SrSc₃As₃ (#129)
functional: r2SCAN meta-GGA
remark: the magnetic order is undecided
magnetic moment: 0.06 μ_B/atom

Ni4Si7C (P-43m)
functional: r2SCAN meta-GGA
magnetic moment: 0.00 μ_B/atom

AgUO4 (Cmmm)
functional: r2SCAN meta-GGA
magnetic moment: 0.00 μ_B/atom

SiSe₃ (#64)
functional: r2SCAN+rVV10
magnetic moment: 0.00 μ_B/atom

GeSi₃O₈ (#154)
functional: r2SCAN meta-GGA
magnetic moment: 0.00 μ_B/atom

MoFe₃Au₃ZnSn (#156)
functional: r2SCAN meta-GGA
magnetic moment: 0.00 μ_B/atom

ThTe₂I₂ (#12)
functional: r2SCAN+rVV10
magnetic moment: 0.00 μ_B/atom

NiPd₄Se (#65)
functional: DFT (PBEsol)
remark: the magnetic order is undecided
magnetic moment: 0.00 μ_B/atom